Calculated properties

Calculations on the (010) facet of Al3BeAs3Se (space group Pmn21) with r2SCAN yield a surface formation energy of 0.46 J/m².
With Boltzmann equation in the hybrid HSE06, with V's mass set to 24.3, we obtain for VO (space group Pmmn) (temperature: 300, mass of: V, mass: 24.3) (remark: without scattering by spins) a HSE06 phonon thermal conductivity in the b direction at 300 K from Boltzmann transport theory with one element's mass artificially altered of 89.00 W m⁻¹ K⁻¹ and a lattice thermal conductivity along the c axis at 300 K (BTE, HSE06) with the atomic mass of one element altered of 78.53 W m⁻¹ K⁻¹.
With r²SCANh, we obtain for Au4SiO8 (space group I41/a) a net spin moment of 0.00 μB/atom.
With r2SCAN, we obtain for MnZrB4 (space group P6/mmm) a net spin moment of 0.00 μB/atom.